r2SCAN meta-GGA predicts that Fr4AgBr3 [Cmmm] has a strong-absorption onset (α = 10 μm⁻¹) of 2.473 eV, a reflectance at 589 nm of 12.23 %, a refractive index at a wavelength of 589 nm of 2.076, an extinction coefficient k at 589 nm of 0.000, a refractive index at a wavelength of 193 nm of 1.710 and an extinction coefficient k at 193 nm of 0.450.